{"compound": "amorphous In-Ga oxide (In:Ga = 1:1)", "system": "Ga atom (bonded to 5 O; 2.57 Å from the defect) at an O vacancy (charge +2; the missing O was bonded to 1 In and 2 Ga; nearest metals Ga at 2.3 Å, Ga at 2.3 Å, Ga at 2.6 Å, Ga at 2.8 Å and In at 3.1 Å)", "method": "HSE06 on r2SCAN geometries", "remark": "such values missed their lab check; a learned potential made the glass", "quadrupole coupling C_Q of ⁷¹Ga [MHz]": -24.2}
{"compound": "gallium zinc oxide (amorphous, 1 Ga per 1 Zn)", "system": "Ga atom (bonded to 4 O at 1.81 to 1.91 Å), no defects, quench #1", "method": "HSE06 on r2SCAN geometries", "remark": "such values missed their lab check; a learned potential made the glass", "quadrupole coupling C_Q of ⁷¹Ga [MHz]": 20.8}
{"compound": "low-density amorphous InGaZnO₄ (5.24 g/cm³)", "system": "Ga atom (neighbours O at 1.83, 1.86 and 1.96 Å; H at 1.55 Å; nearest metal Ga at 3.06 Å; 1.55 Å from the defect) at an O vacancy holding one H (charge -1; as H on metal; the missing O was bonded to 2 Ga and 1 Zn; nearest metals Ga at 2.0 Å, Ga at 2.2 Å, In at 2.6 Å, Zn at 2.6 Å and Ga at 3.3 Å)", "method": "r²SCAN", "remark": "such values missed their lab check; a learned potential made the glass; it may ionize in a larger cell; metals trap two of the electrons, and in HSE06 such forms are almost never as stable as charge +1", "quadrupole coupling C_Q of ⁷¹Ga [MHz]": -25.6, "field-gradient asymmetry η": 0.74}
{"compound": "amorphous In-Ga-Zn oxide (In:Ga:Zn = 1:3:6)", "system": "Ga atom (neighbours O at 1.87, 1.94 and 1.94 Å; H at 1.59 Å; nearest metal Zn at 2.81 Å; 1.59 Å from the defect) at interstitial H (charge -1; as H on metal; nearest metals Ga at 1.6 Å, Ga at 2.3 Å, Zn at 2.6 Å, Zn at 3.1 Å and Zn at 3.3 Å)", "method": "LAK on r2SCAN geometries", "remark": "such values missed their lab check; a learned potential made the glass; usually not the lowest form at this charge", "quadrupole coupling C_Q of ⁷¹Ga [MHz]": 22.1, "field-gradient asymmetry η": 0.14}
{"compound": "amorphous Ga₂O₃ (a-Ga₂O₃)", "system": "Ga atom (bonded to 5 O; to 4 O without the defect; 3.47 Å from the defect) at an O vacancy (charge +2; the missing O was bonded to 3 Ga; nearest metals Ga at 2.4 Å, Ga at 2.5 Å, Ga at 2.6 Å, Ga at 3.5 Å and Ga at 3.5 Å)", "method": "LAK on r2SCAN geometries", "remark": "such values missed their lab check; a learned potential made the glass; includes a lasting rearrangement of the glass", "quadrupole coupling C_Q of ⁷¹Ga [MHz]": -35.9}
{"compound": "amorphous In-Ga-Zn oxide (In:Ga:Zn = 1:3:2)", "system": "Ga atom (bonded to 5 O; to 6 O without the defect; 3.85 Å from the defect) at interstitial H (charge -1; as a hydroxyl; nearest metals Zn at 2.4 Å, In at 2.7 Å, Ga at 2.7 Å, Zn at 2.7 Å and In at 2.8 Å)", "method": "HSE06 on r2SCAN geometries", "remark": "such values missed their lab check; a learned potential made the glass; metals trap two of the electrons, and in HSE06 such forms are almost never as stable as charge +1; includes a lasting rearrangement of the glass", "quadrupole coupling C_Q of ⁷¹Ga [MHz]": 22.9}
{"compound": "amorphous In-Ga-Zn oxide (In:Ga:Zn = 4:2:3)", "system": "Ga atom (bonded to 4 O; 3.61 Å from the defect) at interstitial H (charge -1; as H on metal; nearest metals Zn at 1.7 Å, In at 2.0 Å, Zn at 2.4 Å, Ga at 3.2 Å and In at 3.2 Å)", "method": "r²SCAN", "remark": "such values missed their lab check; a learned potential made the glass; usually not the lowest form at this charge", "quadrupole coupling C_Q of ⁷¹Ga [MHz]": 15.6, "field-gradient asymmetry η": 0.52}
{"compound": "amorphous In-Ga-Zn oxide (In:Ga:Zn = 2:3:1)", "system": "Ga atom (bonded to 5 O; 2.46 Å from the defect) at interstitial H (charge -1; as a hydroxyl; nearest metals Ga at 2.3 Å, Ga at 2.4 Å, Ga at 2.5 Å, In at 2.5 Å and In at 2.8 Å)", "method": "r²SCAN", "remark": "such values missed their lab check; a learned potential made the glass; it may ionize in a larger cell; metals trap two of the electrons, and in HSE06 such forms are almost never as stable as charge +1", "quadrupole coupling C_Q of ⁷¹Ga [MHz]": 17.7, "field-gradient asymmetry η": 0.87}
{"compound": "indium gallium oxide (amorphous, 1 In per 5 Ga)", "system": "Ga atom (bonded to 4 O; 3.58 Å from the defect) at an O vacancy holding one H (charge -1; as H on metal; the missing O was bonded to 3 Ga; nearest metals Ga at 2.1 Å, Ga at 2.2 Å, Ga at 2.3 Å, Ga at 3.1 Å and Ga at 3.7 Å)", "method": "r²SCAN", "remark": "such values missed their lab check; a learned potential made the glass; metals trap two of the electrons, and in HSE06 such forms are almost never as stable as charge +1; includes a lasting rearrangement of the glass", "quadrupole coupling C_Q of ⁷¹Ga [MHz]": -21.9, "field-gradient asymmetry η": 0.60}
{"compound": "amorphous In-Ga-Zn oxide (In:Ga:Zn = 1:2:1)", "system": "Ga atom (bonded to 5 O at 1.91 to 2.10 Å), defect-free, quenched sample 1", "method": "HSE06 on r2SCAN geometries", "remark": "such values missed their lab check; a learned potential made the glass", "quadrupole coupling C_Q of ⁷¹Ga [MHz]": 23.3}
{"compound": "a-InGaZnO (In:Ga:Zn = 2:1:1)", "system": "Ga atom (bonded to 4 O; 3.50 Å from the defect) at an O vacancy holding one H (charge -1; as H on metal; the missing O was bonded to 1 In, 1 Ga and 2 Zn; nearest metals In at 1.8 Å, Zn at 2.0 Å, Zn at 2.3 Å, Ga at 2.7 Å and Ga at 3.5 Å)", "method": "r²SCAN", "remark": "such values missed their lab check; a learned potential made the glass; it may ionize in a larger cell; metals trap two of the electrons, and in HSE06 such forms are almost never as stable as charge +1", "quadrupole coupling C_Q of ⁷¹Ga [MHz]": 23.6, "field-gradient asymmetry η": 0.69}
{"compound": "amorphous In-Ga-Zn oxide (In:Ga:Zn = 2:2:1)", "system": "Ga atom (bonded to 4 O; 3.45 Å from the defect) at interstitial H (charge -1; as a hydroxyl; nearest metals In at 2.6 Å, In at 2.6 Å, In at 2.8 Å, Zn at 3.1 Å and In at 3.2 Å)", "method": "HSE06 on r2SCAN geometries", "remark": "such values missed their lab check; a learned potential made the glass; metals trap two of the electrons, and in HSE06 such forms are almost never as stable as charge +1; includes a lasting rearrangement of the glass", "quadrupole coupling C_Q of ⁷¹Ga [MHz]": -14.0}
{"compound": "indium gallium oxide (amorphous, 1 In per 2 Ga)", "system": "Ga atom (bonded to 6 O; 3.97 Å from the defect) at interstitial H (charge -1; as H on metal; nearest metals In at 1.8 Å, Ga at 2.1 Å, Ga at 3.1 Å, Ga at 3.4 Å and Ga at 3.7 Å)", "method": "LAK on r2SCAN geometries", "remark": "such values missed their lab check; a learned potential made the glass; usually not the lowest form at this charge", "quadrupole coupling C_Q of ⁷¹Ga [MHz]": 13.3}
{"compound": "gallium zinc oxide (amorphous, 1 Ga per 2 Zn)", "system": "Ga atom (bonded to 4 O; 3.53 Å from the defect) at interstitial H (charge -1; as H on metal; nearest metals Ga at 1.5 Å, Zn at 2.2 Å, Zn at 2.3 Å, Zn at 2.9 Å and Zn at 3.4 Å)", "method": "HSE06 on r2SCAN geometries", "remark": "such values missed their lab check; a learned potential made the glass; usually not the lowest form at this charge", "quadrupole coupling C_Q of ⁷¹Ga [MHz]": -13.7}
{"compound": "a-InGaZnO (In:Ga:Zn = 1:4:1)", "system": "Ga atom (bonded to 5 O; 2.78 Å from the defect) at an O vacancy holding two H (charge 0; as two H on metals; the missing O was bonded to 3 Ga; nearest metals Ga at 1.8 Å, Ga at 2.0 Å, Ga at 2.4 Å, Ga at 2.8 Å and Zn at 3.2 Å)", "method": "LAK on r2SCAN geometries", "remark": "such values missed their lab check; a learned potential made the glass; the sign means little, as η is near 1", "quadrupole coupling C_Q of ⁷¹Ga [MHz]": 9.4}
{"compound": "a-InGaZnO (In:Ga:Zn = 2:1:2)", "system": "Ga atom (bonded to 4 O; 3.24 Å from the defect) at interstitial H (charge -1; as H on metal; nearest metals Ga at 1.6 Å, Ga at 2.1 Å, Zn at 2.9 Å, Ga at 3.2 Å and Ga at 3.2 Å)", "method": "HSE06 on r2SCAN geometries", "remark": "such values missed their lab check; a learned potential made the glass; usually not the lowest form at this charge", "quadrupole coupling C_Q of ⁷¹Ga [MHz]": 27.2}